We ran r2SCAN on diffusion of the pair of substitutional Cr and a vacancy on Al sites in bulk CsCl-type IrAl (remark: not checked against measurements) and found that its migration energy is 3.56 eV.
We ran r2SCAN on diffusion of the pair of substitutional Cl and a vacancy on Co sites along the Σ11 (113)[1-10] symmetric tilt grain boundary in fluorite CoSi2 (remark: not checked against measurements; a path might leave an antisite behind; a lower path may exist) and found that its diffusion barrier along [11̄0] is 3.71 eV, its diffusion barrier along [332̄] is 4.22 eV, its lowest activation energy for migration along the boundary minus that in the bulk is 0.99 eV and its migration barrier in the easiest direction minus the bulk's, plus the segregation energy is -1.59 eV.
We ran r2SCAN on the Si adatom on Si-terminated C11b WSi2(112) (top atoms shifted to the lowest form found in the cut's own cell) (remark: this method missed its lab check on pure metals' adatoms; this form of the face wouldn't be stable in equilibrium) and found that its diffusion barrier E_m along [111̄] is 0.82 eV and its E_m (⊥ [111̄]) is 0.61 eV.